crystal; symmetry; case; method; remark; result
CrSb₂; Pnnm; tin replacing antimony, 1 in 16; vdW-DF-cx; not the ground state; "D(E) averaged from about 0.4 eV below to about 0.4 eV above EF 0.507 states/eV per atom; spin polarization around the Fermi energy -8.93 %; total magnetic moment per cell 23.51 Bohr magnetons; largest atomic spin magnetic moment 3.024 Bohr magnetons"
CoSBr; Pmmn; free-standing 2D crystal, 1 layer; r2SCAN; -; computed minimum direct energy gap 0.275 eV
half-Heusler LuNiSb(110) slab; -; 4.4 Å film; r2SCAN; -; ionisation energy 3.52 eV
MoSeTe; Cm; sheet, 1 layer; PET-OMAD-S+D3(BJ) (machine-learned potential); -; ΔHf -0.28 eV per atom